DFT results

Within PBEsol+D3(BJ), AgHg2InSe2S2 (Cm) (remark: doubtful: it includes the strain energy of another functional's geometry) is found to have an energy of mixing from AgHg2InS4 and AgHg2InSe4 in the Cm structure of 9.360 meV/atom.